VY2AsO8 (No. 119) | DFT-r2SCAN | orientationally averaged electronic relative permittivity εr,∞: 3.646 | long-wavelength index of refraction (isotropic average): 1.909 | refractive index difference ne − no: 0.160
ordered K0.25Rb0.75TlS (No. 156) | DFT-PBEsol | hole conductivity effective mass (directional harmonic mean): 1.081 m_0 | G_VRH: 8.19 GPa | E_VRH: 21.23 GPa | C11: 29.36 GPa | C12: 10.17 GPa | C13: 12.64 GPa
Sr3PbO4 (Pm-3m) | DFT-HSE06 | density: 6.438 g/cc | mean NN distance: 2.582 Å | lattice constant a: 5.165 Å | ⟨dNN⟩ (Pb site, 6-fold coordination): 2.582 Å
NiLi (No. 166) | DFT-PBEsol | V/N: 12 Å³/atom